Simulation summary

r2SCAN gives the Zn2MnBa2As2O2 (101) surface in I4/mmm (As termination above Zn) a WF of 2.65 eV.
r2SCAN gives the In4Ba9 (100) surface in I4/m (a half layer of Ba termination above In) a WF of 2.41 eV.
r2SCAN predicts that the (100) surface of Ru2NbIn in Fm-3m (ending in half a plane of Ru over NbIn) has a WF of 3.63 eV.
r2SCAN gives the Sn2Zr5C3 (0001) surface in R-3m (Zr termination above C) a WF of 4.48 eV.
r2SCAN predicts that the V4As3 (20-1) surface in C2/m (a half layer of V termination above VAs) has a WF of 3.99 eV.
r2SCAN predicts that the ZnCo8 (301) surface in I4/mmm (ZnCo8 termination above ZnCo8) has a WF of 4.98 eV.
r2SCAN predicts that the hexagonal divanadium nitride (0001) surface (N termination above 3 V) has a WF of 5.18 eV.
r2SCAN gives the Zr5Sb3S (0001) surface in P63/mcm (a half layer of Zr2S termination above Zr3Sb3) a WF of 3.38 eV.
r2SCAN predicts that the (101) surface of Zr4CoP in P4/mcc (ending in 2 Zr over CoP) has a WF of 3.50 eV.
r2SCAN gives the GaCu2RuSc4 (10-11) surface in R-3m (Sc termination above Cu, Sc and Ru) a WF of 3.18 eV.
r2SCAN gives the GaRhTh (11-21) surface in P-62m (2 Rh termination above 2 Th) a WF of 3.39 eV.
r²SCAN+rVV10 gives the Ca2As (001) surface in I4/mmm (Ca termination above As) a WF of 2.03 eV.